m-zirconium(IV) oxide, complex of a Ga-for-Zr substitution and a Cl-for-O substitution, charge -1, spin 1/2, on the O site with 3 Zr at a mean 2.09 Å, about C1 symmetry, nucleus: Zr with 6 O at 2.12 to 2.29 Å and 1 Cl at 2.51 Å, with the most spin by r²SCAN on HSE06 geometries (remark: hardly checked against measurements for such a metal; this charge is never the stable one; much of the isotropic part may be the PAW potential's error; the isotropic part is numerically unsure by about 3 MHz; the orbital term is left out, and may be large; the isotropic part lacks core polarization; in a test radical the isotropic part was over 25% off the all-electron value) => isotropic component of the ⁹¹Zr hyperfine tensor 44.8 MHz